Calculated properties

Crystal & Symmetry & System & Functional & Remark & Energy relative to the C2/m order with 67% unlike pairs [meV/atom] \\
\hline
Li3SbNi2O6 & C2/c, #15 & - & LDA+U & doubtful: it includes the strain energy of another functional's geometry & 99.35 \\
PtSnZr2S8 & C2/m, #12 & C2/m atomic arrangement with 33% mixed pairs & revPBE & doubtful: it includes the strain energy of another functional's geometry & -24.42 \\